DFT results

[r2SCAN+rVV10] α-cristobalite SiO2(101) with a single-silanol density of 4.9 nm⁻², band of the symmetric Hf-Cl stretch of Cl bonded to Hf (mixed with the skeletal bend at Hf bonded to three Cl and three O; one mode per cell) at the reacting site after the step Ta-O-H* + HfCl4 → Ta-O-HfCl3* + HCl (earlier: TaCl5 binds at O-H and loses Cl as HCl, then H2O replaces the grafted group's Cl with OH, releasing HCl (four times)), simulation cell of 1.6 nm² (remark: not checked against measurements; the product may have lower forms; less sure, as it couples to atoms that were held): IR band intensity per simulation cell (electric field along the surface normal) = 2.9 km/mol